Simulation summary

According to r²SCAN, Al on Hf's site next to Y on Hf's site in HfZrO4 in Pc (polar orthorhombic phase, Hf and Zr in alternate (001) planes, charge -2) has a Bader charge of O (one atom 1.2 Å from the defect's centre) of -1.40 e, a Bader charge of O (one atom 1.4 Å from the defect's centre) of -1.43 e, a Bader charge of O (one atom 2.3 Å from the defect's centre) of -1.39 e, a Bader charge of O (mean over 2 atoms 2.8 Å from the defect's centre) of -1.36 e, a Bader charge of Zr (one atom 2.9 Å from the defect's centre) of 2.65 e and a Bader charge of O (mean over 2 atoms 2.9 Å from the defect's centre) of -1.40 e.

At the r2SCAN+rVV10 level, the reaction Si-O + HCl → Si-Cl + H-O of one molecule with one Si-O bond in amorphous Hf2Si2O5N2 (at one 1.67 Å bond picked as typical, with the attacked Si bonded to 2 O and 2 N, and the leaving O to 2 Si at an angle of 129° to the bond, with the molecule beside it, before it reacts) (remark: a learned potential made the glass; other bonds change too) shows a Bader charge of the attacked Si of 3.14 e, a Bader charge of the leaving O of -1.63 e, a Bader charge of the molecule's Cl of -0.34 e and a Bader charge of the transferred H of 0.30 e.

According to r2SCAN on r2SCAN+rVV10 geometries, a (10-10) slab in vacuum with 6 cation layers cleaved from bulk wurtzite AlN (space group P6_3mc) (1 La_Al in a bare 3×2 cell of 92 Å², dopants in the first cation layer) (remark: the same calculation in r2SCAN+rVV10 missed its lab check) has a segregation energy from the film's middle (negative if favorable) of -4.376 eV per La.

At the HSE06 level, substitutional Mn in germanium (Ge) (at the measured lattice, charge -1, spin 2, about Cs symmetry, nucleus: Ge with 3 Ge at 2.42 to 2.46 Å and 1 Mn at 2.46 Å, 2.46 Å from the atom with the most spin, mean of 2 alike) (remark: the isotropic part lacks core polarization) shows a principal ⁷³Ge hyperfine value (smallest in size) of 5.98 MHz, a principal ⁷³Ge hyperfine value (middle in size) of 6.06 MHz and a principal ⁷³Ge hyperfine value (largest in size) of 8.53 MHz.

According to detailed balance with unit sticking on optB88-vdW//rev-vdW-DF2, BH2N(C(CH3)(NCH3))(CH3) on a (111)-oriented Rh surface (remark: the same calculation in rev-vdW-DF2 missed its lab check on binding energies; a lower, chelated state may have been missed) has a log10 of the desorption rate constant in s⁻¹ (400 °C) of -0.9.

At the r2SCAN on HSE06 geometries level, an Au atom occupying a Ga lattice site in gallium monoarsenide (GaAs) (charge 0, spin 1, about C3v symmetry, nucleus: Au with 4 As at 2.47 to 2.53 Å, part of the defect and with the most spin) (remark: transition-metal guests' couplings missed their lab check; the ground state is unsure; sensitive to the k-mesh; the orbital term is left out, and may be large) shows an isotropic ¹⁹⁷Au hyperfine coupling a of -36.5 MHz and an axial ¹⁹⁷Au hyperfine coupling b (A∥ = a + 2b) of -5.51 MHz.

At the r²SCAN level, an O atom (bonded to 1 In and 3 Zn; 3.27 Å from the defect) at an O vacancy (charge 0; the missing O was bonded to 1 In and 2 Zn; nearest metals Zn at 1.6 Å, Zn at 1.6 Å, In at 1.9 Å, Zn at 3.3 Å and Zn at 3.4 Å) in amorphous In-Zn-O with In:Zn = 1:2 (remark: not checked against measurements; a learned potential made the glass; with the core hole its sign may differ) shows an initial-state O 1s binding-energy shift (relative to its element's mean in the defect-free film) of 0.07 eV and an initial-state O 1s binding-energy shift (relative to the same atom without the defect) of 0.06 eV.

At the ωB97M-V//ωB97X-D3(BJ) level, gaseous Cu(CH3C(O)CHC(CH2)O)(P(CH3)3) shows a ground-state spin multiplicity of 2.

According to r2SCAN+rVV10, Zn/InP(110) (single adatom, bare surface) (no chemical reaction with the support) (remark: this method missed its lab check; the intact adatom is only metastable) has a binding energy against the free atom (positive if bound) of 1.10 eV.

According to ωB97M-V/C-PCM//B3LYP-D4, the Ge–Ge bond-breaking reaction of N(CH3)4⁺/OH⁻ with Ge(OH)3-GeH3, a cluster model for germanium, in water (explicit solvation by 3 extra waters, 1 molar etchant in preassociated form, associative channel) (remark: this method missed its lab check; the change with temperature is unreliable; ωB97M-V's barriers for Ge and SiGe are far above those from measured etch rates) has a log10 of the Eyring rate per bond in s⁻¹ (80 °C, 1 mol/L of preassociated etchant) of 3.8.

At the r²SCAN level, a Ga dangling bond (backed by two Sb and one O) near the interface of Al2O3 on Ga-terminated GaSb(001) (0.2 Å into the GaSb from interface 1, the upper cation-terminated (001) face of GaSb against Al2O3, total charge +1, reaction: Ga-H + H on an anion → bare Ga + H2) (remark: one path at one site in one model; not checked against measurements) shows an energy of the transition state relative to the neutral dangling bond alone, H2 in the gas and a hole at the valence edge of GaSb of 0.34 eV and an energy of the final state relative to the neutral dangling bond alone, H2 in the gas and a hole at the valence edge of GaSb of 0.20 eV.

At the PBEsol ΔSCF on r2SCAN+rVV10 geometries level, a Zr atom (in C7H11NZr; bonded to N and 5 C, and to 4 O of the surface) of the adsorbed product of the step O-H* + O-Zr(C5H5)(NMe2)2* → (O)2Zr(C5H5)(NMe2)* + HNMe2 (earlier: ZrCp(NMe2)3 binds at O-H and loses NMe2 as HNMe2) on hydroxylated monoclinic HfO2(-111) surface (2.3 terminal OH/nm², 2.3 bridging OH/nm²) (surface coverage 0.76 nm⁻²) (remark: not checked against measurements; the product may have lower forms; less sure for a transition metal in a compound) shows a core-level Zr 3d5/2 binding-energy shift (relative to Zr bonded to 3 N and 5 C in gaseous ZrCp(NMe2)3) of 0.47 eV.